compound & system & theory & remark & result \\
\hline
SiO2/Si(110) (model 2) & O atom (bonded to 3 Si at 1.77 to 1.91 Å; 1.8 Å from the defect's centre; 3.1 Å into the amorphous SiO2 from the interface) at a Si dangling bond (backed by three O) (charge +1; 3.2 Å into the amorphous SiO2 from the interface) in a stack & DFT-HSE06 & one small model of the interface & ground-state IAO charge of O -0.84 e \\
Cl(ads) on NiSi(111) with mixed Ni–Si termination and 2.6 Si(ads) per nm² already present & 1.16 nm² surface supercell & rev-vdW-DF2 & - & nearest surface Si distance from adsorbate Cl 2.10 Å \\
surface reaction HCOOH_ads → COOH_ads + H_ads on Mo(110) with 5.3 × 10¹⁴ cm⁻² of preadsorbed Br & 1.12 nm² surface supercell & RPBE//rev-vdW-DF2 & the layer rearranges into a higher form than its reference, and a lower one may exist; the barrier may be too high, as the path starts above the reactants' lowest state & reverse activation barrier from the separately adsorbed products 0.89 eV \\
Au6 cluster on Al(111) & lowest-energy 2D structure, lying flat & r2SCAN+rVV10 & - & d_min(Au-Au) in the cluster 2.82 Å; minimum distance to surface Al atoms 2.49 Å; net spin magnetization of the cluster by Hirshfeld partitioning 0.0 μ_B; cluster/support interaction energy with the isolated cluster kept at its adsorbed geometry (positive for attraction) 11.62 eV \\